## Mg$_{2}$CdSnSe$_{4}$ (magnesium cadmium tin selenide) (space group Pmmm, orthorhombic)
SevenNet-l3i5 (machine-learned potential) results
relative energy vs. Pmm2 ordering: 9.124 meV atom⁻¹

## Y$_{4}$AuZn intermetallic (space group P4/mmm, tetragonal)
DFT-PBEsol results
near-Fermi-level density of states (DOS, window half-width ≈ 0.2 eV): 1.521 states/eV per atom